KBe2BO3F2 (space group R32), +1.6% strain applied along the [11-20] axis
functional: mBJ
hole effective mass (harmonic mean over directions): 4.088 mₑ

gallium aluminum oxide GaAlO3 (space group R3c), -1% isotropic strain within the (0001) plane
functional: DFT (PBE)
hole effective mass (harmonic mean over directions): 1.469 mₑ
energy relative to the unstrained structure: 3.182 meV atom⁻¹

titanium tungsten oxide TiWO5 (space group Pmn21), +1.6% isotropic strain within the (001) plane
functional: DFT (PBE)
hole effective mass (harmonic mean over directions): 2.263 mₑ
energy relative to the unstrained structure: 4.324 meV atom⁻¹
mean in-plane normal stress in the tension-positive convention: 3.067 GPa

ordered Hf0.5Ti0.5O2 (space group P-3m1), fixed HfSiO4 cell
functional: DFT (PBEsol)
hole effective mass (harmonic mean over directions): 1.335 mₑ

cristobalite-like GeSe2 (space group I-42d), -2.4% strain applied along the [100] axis
functional: DFT-LDA
hole effective mass (harmonic mean over directions): 0.352 mₑ

HfO2 (space group P42/nmc)
functional: GLLB-SC
remark: doubtful
hole effective mass (harmonic mean over directions): 1.266 mₑ

ordered Ge0.1875Si0.8125 (space group Pm), +0.75% isotropic strain within the (001) plane
functional: DFT (PBE)
hole effective mass (harmonic mean over directions): 0.195 mₑ
energy relative to the unstrained structure: 1.388 meV atom⁻¹
mean in-plane normal stress in the tension-positive convention: 1.435 GPa

ordered In0.8Al0.2P (space group Cm)
functional: PBEsol+D3(BJ)
hole effective mass (harmonic mean over directions): 0.188 mₑ

BaPO2I (space group Cmcm)
functional: r²SCAN+D3(BJ)
hole effective mass (harmonic mean over directions): 2.814 mₑ

cadmium tin magnesium oxide CdSn3Mg2O6 (space group P4mm)
functional: PBE+D3(BJ)
hole effective mass (harmonic mean over directions): 1.199 mₑ

KAg2PS4 (space group I-42m), at 6 GPa
functional: PBEsol+D3
hole effective mass (harmonic mean over directions): 0.349 mₑ

lanthanum yttrium gallium oxide LaYGa2O6 (space group R32)
functional: DFT (PBEsol)
remark: doubtful
hole effective mass (harmonic mean over directions): 1.678 mₑ

ordered Cd0.25Zn0.75S0.5Te0.5 (space group P-4m2), +1.6% isotropic strain within the (001) plane
functional: DFT-LDA
hole effective mass (harmonic mean over directions): 0.173 mₑ
energy relative to the unstrained structure: 2.393 meV atom⁻¹
mean in-plane normal stress in the tension-positive convention: 0.963 GPa

β-Si3N4, +1% biaxial strain in (10-10), no Poisson relaxation
functional: GFN1-xTB (tight binding)
hole effective mass (harmonic mean over directions): 1.691 mₑ
energy relative to the unstrained structure: 3.197 meV atom⁻¹
mean in-plane normal stress in the tension-positive convention: 4.432 GPa

Al7P2As5 (space group R3m), -0.5% isotropic strain within the (0001) plane
functional: DFT-LDA
hole effective mass (harmonic mean over directions): 0.263 mₑ

ordered Cs1.5Na1.5OBr (space group Fmmm)
functional: DFT (PBE)
remark: doubtful
hole effective mass (harmonic mean over directions): 1.069 mₑ

rubidium scandium titanium oxide RbScTi2O6 (space group I-42m), under an applied pressure of 2.5 GPa
functional: DFT (PBEsol)
hole effective mass (harmonic mean over directions): 1.060 mₑ

ordered CsPbCl0.5Br2.5 (space group Fmm2), -2.4% isotropic strain within the (010) plane
functional: DFT-LDA
hole effective mass (harmonic mean over directions): 0.220 mₑ
energy relative to the unstrained structure: 6.805 meV atom⁻¹
mean in-plane normal stress in the tension-positive convention: -1.345 GPa

Ag6AsPS6 (space group R3), -1.2% strain applied along the [0001] axis
functional: r2SCAN meta-GGA
hole effective mass (harmonic mean over directions): 0.567 mₑ

potassium lanthanum hafnium oxide KLaHf2O6 (space group P4/mmm)
functional: DFT (PBE)
remark: doubtful
hole effective mass (harmonic mean over directions): 1.549 mₑ

Mg2CrSeO8 (space group Amm2)
functional: DFT (PBE)
remark: doubtful
hole effective mass (harmonic mean over directions): 2.133 mₑ

mercury zinc sulfide HgZn2S3 (space group P3m1), +1% biaxial strain in (0001), no Poisson relaxation
functional: DFT (PBEsol)
hole effective mass (harmonic mean over directions): 0.285 mₑ
energy relative to the unstrained structure: 1.724 meV atom⁻¹
mean in-plane normal stress in the tension-positive convention: 1.453 GPa

wurtzite GaP, +2.4% strain applied along the [11-20] axis
functional: DFT-LDA
hole effective mass (harmonic mean over directions): 0.240 mₑ
energy relative to the unstrained structure: 5.060 meV atom⁻¹
axial stress under uniaxial loading (tensile positive): 3.385 GPa
experimental value: unstrained GaP (sphalerite, F-43m): hole mass 0.67 m_e

In3Al2P5 (space group R3m), -1.2% biaxial strain in the (0001) plane
functional: DFT-LDA
hole effective mass (harmonic mean over directions): 0.226 mₑ